Calculated properties

B3LYP-D4/C-PCM with no outer waters gives [Ce(C2H3O2)3(H2O)4] in aqueous solution (distorted tricapped trigonal prismatic, doublet, ligand bound by 5 carboxyl O; ligand, in any protonation state: acetate) a highest harmonic wavenumber of 3839 cm-1.
B3LYP-D4/C-PCM with no outer waters gives [Pb(CH2N5)(OH)(H2O)3] in aqueous solution (roughly square pyramidal, singlet, ligand bound by 1 ring N; ligand, in any protonation state: 5-aminotetrazolate) a highest harmonic wavenumber of 3841 cm-1.
B3LYP-D4/C-PCM with no outer waters gives aqueous [MoO(C2H3O2)(OH)2(H2O)2] (distorted octahedral, doublet, ligand bound by 1 carboxyl O; ligand, in any protonation state: acetate) a highest harmonic wavenumber of 3831 cm-1.
B3LYP-D4/C-PCM with no outer waters gives aqueous [Mn(C2H7O7P2)(H2O)4]⁺ (octahedral, sextet, ligand bound by 2 phosphoryl O, protonated at alcohol O and phosphoryl O ×3; ligand, in any protonation state: 1-hydroxyethane-1,1-diphosphonate) a highest harmonic wavenumber of 3834 cm-1.
B3LYP-D4/C-PCM with no outer waters predicts that [Bi(HSO4)(H2O)7]²⁺(aq) (dodecahedral, singlet, ligand bound by 1 sulfuryl O, protonated at sulfuryl O; ligand, in any protonation state: sulfate) has a highest harmonic wavenumber of 3812 cm-1.